Simulation summary

An O atom (bonded to 1 In, 1 Ga and 2 Zn; 3.17 Å from the defect) at an O vacancy holding one H (charge +1; as H on metal; the missing O was bonded to 1 In, 1 Ga and 2 Zn; nearest metals Ga at 1.9 Å, Zn at 2.0 Å, In at 2.1 Å, Zn at 2.6 Å and Ga at 3.5 Å) in InGaZnO4 (amorphous, quench rate = 270 K/ps) was studied in LAK on r2SCAN geometries (remark: such values missed their lab check; a learned potential made the glass), where its quadrupole coupling C_Q of ¹⁷O equals 2.56 MHz.
The band of the bend of CH bonded to two C and Hf (the 6th highest in wavenumber of 6 such; 3 modes per cell) at the reacting site after the step O-H* + O-Hf(C5H5)(NMe2)2* → (O)2Hf(C5H5)(NMe2)* + HNMe2 (earlier: HfCp(NMe2)3 binds at O-H and loses NMe2 as HNMe2) on amorphous SiO2 surface model (OH coverage = 4.1 nm⁻²) (cell area 1.5 nm²) was studied in rev-vdW-DF2 (remark: such values missed their lab check in r2SCAN+rVV10; one small patch, and a learned potential made the glass; the product may have lower forms), where its harmonic wavenumber (intensity-weighted mean) equals 805 cm-1.
An O atom (neighbours Ga at 1.87 Å (which has 4 O), In at 2.06 Å (5 O), In at 2.18 Å (4 O); 2.77 Å from the defect) at an O vacancy (charge +1; the missing O was bonded to 3 In and 1 Zn; nearest metals In at 2.0 Å, Zn at 2.0 Å, In at 2.4 Å, In at 2.8 Å and Zn at 3.7 Å) in amorphous indium gallium zinc oxide with an atomic ratio of In:Ga:Zn = 1:1:2 was studied in r2SCAN meta-GGA (remark: a learned potential made the glass; this form is never the stable one in HSE06), where its net s spin on the atom (in its PAW sphere) equals 0.012 electrons and its net p spin on the atom (in its PAW sphere) equals 0.061 electrons.
a shorted metal-ferroelectric-metal structure of Pca2_1 Hf0.5Zr0.5O2(111) with Ru(0001) as top and bottom electrodes (6 cation planes thick, ordered alloy, hcp Ru strained to fit the film, abrupt single-domain model, polarization counted from cubic fluorite, polarized from bottom to top, with one added O atom just above cation plane 1 from the bottom (by its place in the cubic fluorite), one per 45 Å², neutral cell) was studied in r2SCAN+rVV10 (remark: not checked against measurements; the defect is spread over several sites), where its formation energy of the added O (relative to O2 at 0 K, uncorrected) equals -1.88 eV, its number of electrons that the defect gives the bottom electrode's own atoms (Bader) equals -0.68, its number of electrons that the defect gives the top electrode's own atoms (Bader) equals -0.08 and its Bader charge of the added O equals -1.30 e.
Within rev-vdW-DF2, CH3Cl on the Ni/Si-terminated NiSi(010) surface (b < a < c setting) (remark: this method missed its lab check on binding energies) is found to have a harmonic free energy of adsorption at 10 Pa (200 °C) of 0.69 eV, a harmonic free energy of adsorption at 10 Pa (300 °C) of 0.90 eV and a harmonic free energy of adsorption at 10 Pa (400 °C) of 1.11 eV.
rock salt GaN with Mg on 33.3% of the cation sites and Nb on 16.7% of the cation sites (stress-free, one quasi-random Ga24Mg16Nb8N48 cell) was studied in GGA-PBEsol (remark: not checked against measurements), where its lattice constant a equals 4.307 Å.
N on O's site in amorphous Ga-Zn oxide (Ga:Zn = 1:1) (at an O site originally bonded to Ga at 1.91 Å, Zn at 1.98 Å, Zn at 2.00 Å, Zn at 2.02 Å, Fermi level at the conduction band minimum, against ½N2 and ½O2) was studied in r2SCAN meta-GGA (remark: a learned potential made the glass; not checked against measurements, and a related check on crystals missed; a single hole may be bound too weakly; one site in one model), where its formation energy (charge 0) equals 4.70 eV.
Within PBEsol on HSE06 geometries, C on Al's site next to interstitial O in α-Al2O3 [R-3c] (charge +2, spin 1/2, about C1 symmetry, nucleus: Al with 6 O at 1.85 to 1.99 Å, 1.86 Å from the atom with the most spin) (remark: the isotropic part lacks core polarization) is found to have an isotropic ²⁷Al hyperfine coupling a of -15.9 MHz and an axial ²⁷Al hyperfine coupling b (A∥ = a + 2b) of 1.22 MHz.
The reaction Al(CH3)* + F* + CH4(g) → Al(CH3)2* + HF(g) at a top Al atom (originally bonded to 4 F and 2 O) on non-crystalline AlOF (restructured surface, 1.39 nm² supercell) was studied in rev-vdW-DF2//r2SCAN+rVV10 (remark: not checked against measurements; a state may be metastable; one site of one small amorphous model), where its reaction energy of the ligand's uptake equals 2.88 eV.
An In atom (bonded to 5 O; 3.40 Å from the defect) at an O vacancy (charge 0; the missing O was bonded to 3 In; nearest metals In at 1.8 Å, In at 1.8 Å, In at 2.5 Å, In at 3.4 Å and In at 3.7 Å) in amorphous In2O3 (a-In2O3) was studied in r2SCAN meta-GGA (remark: such values missed their lab check, which had only other elements; a learned potential made the glass), where its quadrupole coupling C_Q of ¹¹⁵In equals -260 MHz and its field-gradient asymmetry η equals 0.33.
One triplet O2 molecule in non-crystalline Si4O5N2 was studied in rev-vdW-DF2 on r2SCAN+rVV10 geometries (remark: not checked against measurements; a learned potential made the glass; the search can miss sites where the gas takes an electron or reacts), where its solution energy at the lowest site (from the free gas, negative if bound, median over 5 cells) equals -0.12 eV.
An ordered monolayer of the thiol C4H10S (R-SH → RS* + ½ H2, R = butyl) on bare Ni(111) surface (areal density 3.85 nm⁻², 1-molecule supercell) was studied in rev-vdW-DF2 (remark: this kind of calculation missed its lab check; such tilts were far too large), where its tilt of the tails from the surface normal equals 59 degrees.
Tl at a substitutional site (Tl_Si) in c-silicon (charge 0, spin 1/2, about C3v symmetry, nucleus: Tl with 4 Si at 2.52 to 2.64 Å, part of the defect, 2.64 Å from the atom with the most spin) was studied in r2SCAN on HSE06 geometries (remark: probably depends on the cell's size), where its net spin on the atom (in its Voronoi cell) equals 0.075 electrons.
Within ωB97M-V//ωB97X-D3(BJ), the gas-phase dissociation Ga(CH2SiMe3)Cl2⁺ → Ga(CH2SiMe3)Cl⁺ + Cl (remark: not checked against measurements) is found to have a dissociation energy at 0 K of 1.50 eV.
Substitutional Cu on the Al site (Cu_Al) in cubic nickel monoaluminide (NiAl) [Pm-3m, no. 221] was studied in optB86b-vdW on r2SCAN geometries (remark: not checked against measurements), where its solution energy (against bulk Cu and bulk Al) equals 1.12 eV.
Within r2SCAN+rVV10, the removal of one surface atom as RuOF4(g) on Ru(0001) with O preadsorbed in 25% of the hcp hollows (2×2) after an uptake of 15.9 × 10¹⁴ F atoms/cm² (1.01 nm² surface cell) (remark: not checked against measurements; a rebuilt layer, which a real surface needn't reach; an upper bound) is found to have a removal energy (at the easiest site found, with any ligands taken from the surface) of 3.37 eV.